Simulation summary

* Pt2Mo-type VNi<sub>2</sub> (#71), (001) in-plane biaxial strain of -0.8%: r²SCAN lowest optical-branch frequency at the BZ center (negative for an imaginary mode) 194.7 cm^-1
* S1 Zn1 (#59): HSE06 theoretical electronic band gap 3.32 eV; vs experimental value: S1 Zn1 (phase not stated): band gap = 3.6 eV (300 K)
* TlSe-type InGaTe<sub>2</sub>: LDA (remark: doubtful) lowest optical-branch frequency at the BZ center (negative for an imaginary mode) -45.35 cm^-1
* Cs2 Pd1 Te2 (#71): r2SCANh theoretical smallest direct gap 2.129 eV
* Cu1 Ga1 Te2 (#166): PET-MAD-S 1.6 (machine-learned potential) formation energy per atom -0.11 eV per atom; vs experimental value: Cu1 Ga1 Te2 (I-42d): formation enthalpy = -168.2 kJ/mol, or -0.4358 eV/atom
* KCoS2 (R3m): r²SCAN calculated density 3.669 g/cm³, mean nearest-neighbour distance 2.500 Å, lattice constant a 3.488 Å, c-axis lattice parameter 20.90 Å, average nearest-neighbor distance at the 3-coordinate S site 2.310 Å
* Si8 Ti1 V1 W2 (#123): PET-OMat-S (machine-learned potential) volume 13.6 A^3/atom
* Cu6 Ta1 V1 Zn4 (#139), 20 GPa: r²SCAN lattice constant a 3.623 Å, c-axis lattice parameter 21.12 Å, calculated density 10.48 g/cm³, mean nearest-neighbour distance 2.490 Å, minimum distance from Cu to its nearest neighbors 2.474 Å, maximum first-shell Cu–neighbour separation r<sub>max</sub> 2.626 Å
* As4 Ge2 Mg1 Zn1 (#7): r2SCAN+rVV10 volume 23.4 A^3/atom
* laurite (RuS<sub>2</sub>), 6 GPa: PET-OMAD-S (machine-learned potential) polycrystalline shear modulus in the Voigt-Reuss-Hill approximation 128.2 GPa, Hill-averaged Young's modulus 319.6 GPa, elastic constant C<sub>11</sub> 453.3 GPa, elastic constant C<sub>12</sub> 88.65 GPa, elastic constant C<sub>44</sub> 101.0 GPa, Poisson's ratio (Hill) 0.247
* As2 Ca4 Cs1 Rb3 Sb2 (#107): vdW-DF2 ΔE<sub>mix</sub> vs. P4mm Cs<sub>2</sub>Ca<sub>2</sub>AsSb and P4mm Rb<sub>2</sub>Ca<sub>2</sub>AsSb 2.586 meV atom⁻¹
* F6 Ge1 In1 Na1 (#149): PET-MAD-S 1.6 (machine-learned potential) K<sub>0</sub> 26 GPa